- ordered InSbSe0.5S0.5 (Pm): r²SCAN+D3(BJ) direction-averaged hole mass mh (harmonic mean) 0.799 m0, mixing enthalpy with respect to Pm InSbSe and Pm InSbS -2.716 meV atom⁻¹
- Hf2ZnC (Cmcm), (001) surface, 8.9 Å film: vdW-DF3-opt1 work function φ 4.21 eV
- ordered Ba0.5Sr0.5BF5 (Imm2): HSE06 V/N 13.4 Å3/atom
- HfZr2Ni4Ge2Si2 (Immm): GGA-PBEsol polycrystalline longitudinal elastic wave velocity vl 6.173 km s⁻¹, vt (polycrystal) 3.573 km s⁻¹, elastic-constant Debye temperature TD 487.4 K
- Co5Pd3 (R3m), (11-20) surface, 6.5 Å film: r²SCAN+rVV10 net magnetization 1.35 μ_B/atom
- OsHCl6 (C2/m): mBEEF highest spin magnetic moment among all atomic sites 1.921 Bohr magnetons
- LaAu2ZnGa2 (P-3m1): HSE06 (remark: doubtful: it includes the strain energy of another functional's geometry) enthalpy of formation -0.58 eV atom⁻¹
- La9Ga4 (I4/m): r²SCAN+D3(BJ)+SOC N(E) within ~0.4 eV of EF 0.941 states/eV per atom
- RbMgCrBr6, (11-20) film, about 10 Å thick, with I for the outermost Br: GGA-PBEsol electron affinity 5.46 eV
- CsMg2Zn2As3 (P-4m2), K-for-Cs substitution, substituted fraction x = 1/4: GGA-PBEsol substitution energy E_sub 0.29 eV
- PdAuIn2, (110) film, t ≈ 12 Å, outermost In atoms replaced with Sb: mBEEF work function φ 4.45 eV
- TlCuMnSe2 (I-4m2): r²SCAN+rVV10 (remark: not the ground state) highest spin magnetic moment among all atomic sites 4.329 Bohr magnetons